Computed values

amorphous 1:2:1 indium-gallium-zinc oxide, Ga atom (bonded to 5 O; 2.65 Å from the defect) at interstitial H (charge +1; as a hydroxyl; nearest metals Zn at 2.2 Å, Zn at 2.6 Å, Ga at 2.7 Å, Ga at 2.8 Å and In at 2.9 Å) | DFT (r2SCAN) (remark: such values missed their lab check; a learned potential made the glass) | quadrupole coupling C_Q of ⁷¹Ga -11.8 MHz | field-gradient asymmetry η 0.22
amorphous 1:3:6 indium-gallium-zinc oxide, Ga atom (neighbours O at 1.80, 1.84 and 1.91 Å; H at 1.60 Å; nearest metal Zn at 2.72 Å; 1.6 Å from the defect) at an O vacancy holding two H (charge 0; as two H on metals; the missing O was bonded to 2 Ga and 1 Zn; nearest metals Ga at 1.8 Å, Ga at 1.9 Å, Zn at 2.5 Å, Ga at 2.6 Å and Zn at 3.2 Å) | DFT (r2SCAN) (remark: such values missed their lab check; a learned potential made the glass) | quadrupole coupling C_Q of ⁷¹Ga 15.4 MHz | field-gradient asymmetry η 0.81
amorphous In-Ga oxide (In:Ga = 2:1), Ga atom (with a share of the trapped electrons; neighbours O at 1.91, 2.01, 2.09 and 2.29 Å; nearest metal Ga at 2.92 Å; 1.55 Å from the defect) at an O vacancy (charge 0; the missing O was bonded to 2 In and 2 Ga; nearest metals Ga at 1.6 Å, In at 2.1 Å, Ga at 2.2 Å, In at 2.4 Å and Ga at 3.4 Å) | LAK on r2SCAN geometries (remark: such values missed their lab check; a learned potential made the glass; the structure isn't a minimum in HSE06) | quadrupole coupling C_Q of ⁷¹Ga 21.8 MHz | field-gradient asymmetry η 0.65
amorphous Ga-Zn oxide (Ga:Zn = 5:1), Ga atom (bonded to 4 O; to 5 O without the defect; 2.12 Å from the defect) at an O vacancy with one H 3.9 Å away (charge +1; as H on metal; the missing O was bonded to 3 Ga; the metals nearest to the vacant site are Ga at 1.8 Å, Ga at 2.1 Å, Ga at 2.4 Å, Ga at 2.9 Å and Ga at 3.2 Å) | DFT (r2SCAN) (remark: such values missed their lab check; a learned potential made the glass) | quadrupole coupling C_Q of ⁷¹Ga 29.1 MHz | field-gradient asymmetry η 0.29
amorphous In-Ga oxide (In:Ga = 1:1), Ga atom (bonded to 5 O; 3.75 Å from the defect) at an O vacancy (charge 0; the missing O was bonded to 2 In and 2 Ga; nearest metals Ga at 1.3 Å, In at 1.9 Å, In at 2.2 Å, Ga at 2.6 Å and Ga at 3.6 Å) | DFT (r2SCAN) (remark: such values missed their lab check; a learned potential made the glass) | quadrupole coupling C_Q of ⁷¹Ga -16.3 MHz | field-gradient asymmetry η 0.80
glassy Ga2O3, Ga atom (bonded to 4 O at 1.83 to 1.85 Å), pristine, quenched model 8 | r2SCAN with semicore states (remark: such values missed their lab check; a learned potential made the glass) | quadrupole coupling C_Q of ⁷¹Ga 16.2 MHz
amorphous In-Ga oxide (In:Ga = 1:5), Ga atom (bonded to 4 O; 3.53 Å from the defect) at interstitial H (charge +1; as a hydroxyl; nearest metals Ga at 2.3 Å, Ga at 2.5 Å, Ga at 2.6 Å, Ga at 2.7 Å and Ga at 2.9 Å) | HSE06 on r2SCAN geometries (remark: such values missed their lab check; a learned potential made the glass; the sign means little, as η is near 1) | quadrupole coupling C_Q of ⁷¹Ga 12.5 MHz
amorphous In-Ga-Zn oxide (In:Ga:Zn = 2:1:3), Ga atom (bonded to 4 O; 2.49 Å from the defect) at an O vacancy holding one H (charge -1; as H on metal; the missing O was bonded to 2 In and 2 Zn; nearest metals Zn at 1.7 Å, In at 1.8 Å, Zn at 2.0 Å, In at 2.4 Å and In at 3.5 Å) | HSE06 on r2SCAN geometries (remark: such values missed their lab check; a learned potential made the glass; it may ionize in a larger cell; metals trap two of the electrons, and in HSE06 such forms are almost never as stable as charge +1) | quadrupole coupling C_Q of ⁷¹Ga 20.9 MHz
amorphous 1:3:2 indium-gallium-zinc oxide, Ga atom (bonded to 5 O; 2.69 Å from the defect) at interstitial H (charge -1; as a hydroxyl; nearest metals Ga at 2.4 Å, Ga at 2.7 Å, Ga at 2.7 Å, In at 2.7 Å and In at 2.8 Å) | DFT (r2SCAN) (remark: such values missed their lab check; a learned potential made the glass; metals trap two of the electrons, and in HSE06 such forms are almost never as stable as charge +1) | quadrupole coupling C_Q of ⁷¹Ga -14.1 MHz | field-gradient asymmetry η 0.49
amorphous 2:1:2 indium-gallium-zinc oxide, Ga atom (bonded to 4 O at 1.83 to 1.91 Å), pristine, quenched model 6 | r2SCAN with semicore states (remark: such values missed their lab check; a learned potential made the glass) | quadrupole coupling C_Q of ⁷¹Ga -15.8 MHz
amorphous Ga-Zn-O with Ga:Zn = 2:1, Ga atom (bonded to 4 O; 3.16 Å from the defect) at interstitial H (charge -1; as a hydroxyl; nearest metals Zn at 2.3 Å, Ga at 2.4 Å, Zn at 2.9 Å, Ga at 2.9 Å and Ga at 3.1 Å) | DFT (r2SCAN) (remark: such values missed their lab check; a learned potential made the glass; metals trap two of the electrons; includes a lasting rearrangement of the glass) | quadrupole coupling C_Q of ⁷¹Ga -11.2 MHz | field-gradient asymmetry η 0.26
amorphous In-Ga-O with In:Ga = 1:2, Ga atom (bonded to 4 O; 3.67 Å from the defect) at interstitial H (charge -1; as H on metal; nearest metals Ga at 1.5 Å, Ga at 2.8 Å, Ga at 3.0 Å, Ga at 3.3 Å and In at 3.4 Å) | LAK on r2SCAN geometries (remark: such values missed their lab check; a learned potential made the glass; usually not the lowest form at this charge) | quadrupole coupling C_Q of ⁷¹Ga 7.9 MHz
amorphous Ga-Zn oxide (Ga:Zn = 1:2), Ga atom (bonded to 4 O at 1.83 to 1.86 Å) (the 2nd highest in coupling of 3 such), defect-free, quenched sample 4 | r2SCAN with semicore states (remark: such values missed their lab check; a learned potential made the glass) | quadrupole coupling C_Q of ⁷¹Ga 18.1 MHz
amorphous 3:2:1 indium-gallium-zinc oxide, Ga atom (bonded to 4 O at 1.82 to 1.83 Å), pristine, quenched model 8 | r2SCAN with semicore states (remark: such values missed their lab check; a learned potential made the glass) | quadrupole coupling C_Q of ⁷¹Ga 10.9 MHz
amorphous 2:3:1 indium-gallium-zinc oxide, Ga atom (bonded to 4 O; 3.55 Å from the defect) at an O vacancy (charge +2; the missing O was bonded to 1 In and 2 Ga; nearest metals Ga at 1.9 Å, Ga at 2.3 Å, In at 2.5 Å, In at 3.0 Å and Ga at 3.2 Å) | DFT (r2SCAN) (remark: such values missed their lab check; a learned potential made the glass) | quadrupole coupling C_Q of ⁷¹Ga -18.9 MHz | field-gradient asymmetry η 0.80
amorphous 1:4:1 indium-gallium-zinc oxide, Ga atom (bonded to 5 O; 3.39 Å from the defect) at interstitial H (charge +1; as a hydroxyl; nearest metals Ga at 2.3 Å, In at 2.8 Å, Ga at 3.0 Å, Zn at 3.1 Å and Ga at 3.2 Å) | DFT (r2SCAN) (remark: such values missed their lab check; a learned potential made the glass; includes a lasting rearrangement of the glass) | quadrupole coupling C_Q of ⁷¹Ga -8.5 MHz | field-gradient asymmetry η 0.51